compound	symmetry	system	method	remark	result
w-AlN	-	Zn–vacancy defect pair (Zn_{Al}–V_{Al}), total magnetization (μB): 2 for q = 0, 3 for q = -1	r2SCAN	the spin is unsure; may be a broken-symmetry spin state	total mass-weighted distortion ΔQ (0/-1) 0.82 amu^½ Å; maximum displacement of any atom between the q = 0 and q = -1 geometries 0.07 angstrom
hexagonal GaN	-	Be–vacancy defect pair (Be_{Ga}–V_{N}), total magnetization (μB): 1 for q = +1, 0 for q = 0	HSE06	one charge is never the lowest (negative U)	total mass-weighted distortion ΔQ (+1/0) 3.59 amu^½ Å; maximum displacement of any atom between the q = +1 and q = 0 geometries 0.24 angstrom
4H-SiC	-	vacancy–F defect pair (V_{Si}–F_{i}), Si_h site, net magnetic moment 1 μB when the charge is 0 and 2 μB when it is -1	HISS	the spin is unsure; may be a broken-symmetry spin state	total mass-weighted distortion ΔQ (0/-1) 1.47 amu^½ Å; maximum displacement of any atom between the q = 0 and q = -1 geometries 0.26 angstrom
zinc-blende GaAs	F-43m	Be on Ga's site next to a vacancy of As, net spin 1 μB at charge -1 and 0 μB at charge -2	r2SCAN	one charge is never the lowest (negative U); the pair isn't bound at some charges	total mass-weighted distortion ΔQ (-1/-2) 8.13 amu^½ Å; maximum displacement of any atom between the q = -1 and q = -2 geometries 0.71 angstrom
an O vacancy near the interface of Al2O3 on As-terminated GaAs(001)	-	4.0 Å into the amorphous Al2O3 from interface 1, the upper As-terminated (001) face of GaAs against Al2O3, at a site bonded to 3 Al	HSE06	one site in one model; one charge is only metastable; not converged with the cell's size; this method missed its lab check; includes rebonding	mass-weighted distortion ΔQ (+1/0) 9.1 amu^½ Å
cubic C	Fd-3m	Be–vacancy defect pair (Be_{C}–V_{C}), total magnetization (μB): 2 for q = -2, 1 for q = -3	HSE06	an unsure charge correction	total mass-weighted distortion ΔQ (-2/-3) 0.60 amu^½ Å; maximum displacement of any atom between the q = -2 and q = -3 geometries 0.16 angstrom
hexagonal La2O3	-	N-on-O substitution, spin magnetic moments of 0 and 1 μB in charge states +7 and +6, respectively, metastable in charge state +6	HISS	it has rearranged away from the named sites; one charge is never the lowest (negative U); an unsure charge correction	total mass-weighted distortion ΔQ (+7/+6) 5.95 amu^½ Å; maximum displacement of any atom between the q = +7 and q = +6 geometries 0.30 angstrom
monoclinic Ga2O3	-	vacancy–H defect pair (V_{Ga}–H_{i}), Ga site, CN = 4 (O), d_avg = 1.84 Å, M = 2 μB (q = +2), 1 μB (q = +1)	HSE06	the same atoms are lower as another defect	total mass-weighted distortion ΔQ (+2/+1) 6.93 amu^½ Å; maximum displacement of any atom between the q = +2 and q = +1 geometries 0.69 angstrom
monoclinic ZrO2	P2_1/c	As-on-O substitution, O site, CN = 3 (Zr), d_avg = 2.09 Å, M = 0 μB (q = +7), 1 μB (q = +6)	HISS	it has rearranged away from the named sites; one charge is never the lowest (negative U); an unsure charge correction	total mass-weighted distortion ΔQ (+7/+6) 5.84 amu^½ Å; maximum displacement of any atom between the q = +7 and q = +6 geometries 0.63 angstrom
diamond cubic Si	Fd-3m	substitutional Cd dopant, total magnetization (μB): 3 for q = +1, 2 for q = 0	HISS	the spin is unsure	total mass-weighted distortion ΔQ (+1/0) 1.54 amu^½ Å; maximum displacement of any atom between the q = +1 and q = 0 geometries 0.10 angstrom
ZrHfO4	Pc	S-on-O substitution, O site, CN = 2 Hf + 1 Zr, ⟨d⟩ = 2.11 Å, M = 1 μB (q = +3) and 0 μB (q = +2), metastable geometry for q = +2	HSE06	one charge is never the lowest (negative U)	total mass-weighted distortion ΔQ (+3/+2) 3.20 amu^½ Å; maximum displacement of any atom between the q = +3 and q = +2 geometries 0.28 angstrom
cubic Y2O3	-	Sb-on-Y substitution, Y site, CN = 6 (O), d_avg = 2.28 Å, M = 1 μB (q = +1), 0 μB (q = 0)	DD-r2SCAN	one charge is never the lowest (negative U)	total mass-weighted distortion ΔQ (+1/0) 2.77 amu^½ Å; maximum displacement of any atom between the q = +1 and q = 0 geometries 0.33 angstrom